DFT results

Mn6 Na1 O8 Y1 (space group R3) was studied in r2SCAN meta-GGA, where its maximum spin magnetic moment on a single atom equals 4.290 μ_B. ordered In0.5Al0.5N (space group P3m1) was studied in PET-OMAD-S (machine-learned potential), where its incompressibility equals 159 GPa. strontium aluminum tantalate (space group P4/mmm) ((001) in-plane biaxial strain of +1%) was studied in PET-MAD-S 1.6 (machine-learned potential), where its E_strained − E_unstrained equals 2.734 meV per atom and its average of the two in-plane principal stresses (tension taken as positive) equals 3.590 GPa. Within MACE-MPA-0 (machine-learned potential), RbTlBi2O4 (space group C2) (+1% uniaxial strain along [100]) is found to have an E_strained − E_unstrained of 0.695 meV per atom and a stress along the uniaxial loading direction (positive for tension) of 0.208 GPa. Within GFN1-xTB (tight binding), ordered Si0.5Ge0.5 (space group P-6m2) ((0001) in-plane biaxial strain of +1.6%, no out-of-plane cell relaxation) is found to have a computed band gap of 0.28 eV. Experimentally, Si0.5Ge0.5 (alloy, amorphous) has an optical gap of 1.43 eV (film, hydrogenated a-Si,Ge:H, about 50 at.% Ge, magnetron sputtered, Tauc plot). Al2 In2 N3 P1 (space group Pm) was studied in DFT (PBEsol), where its ΔEf equals -0.36 eV per atom. Within r²SCAN+rVV10, a sheet of ordered WSe1.5Te0.5 (biaxial strain ε∥ = -1%) (remark: doubtful) is found to have an EA of 3.80 eV. La2 S2 Te1 (space group I4/mmm) was studied in DFT (PBEsol) (remark: without LO-TO splitting), where its highest optical phonon frequency at Γ equals 309 cm-1. tantalum arsenide (space group Fm-3m) was studied in r2SCAN meta-GGA, where its incompressibility equals 166 GPa. zinc germanium nitride (space group R3m) was studied in PET-OMAD-S+D3(BJ) (machine-learned potential), where its elastic constant C44 equals 68.70 GPa. aluminium sulfide (space group Cc) was studied in DFT (PBEsol), where its ΔEf equals -1.06 eV per atom. As measured, Al2S3 (P61) has a formation enthalpy of -724 kJ/mol (single crystal, 298 K). Within MACE-MPA-0 (machine-learned potential), Ni1 Pt1 Si1 (space group I-4m2) is found to have an incompressibility of 173 GPa.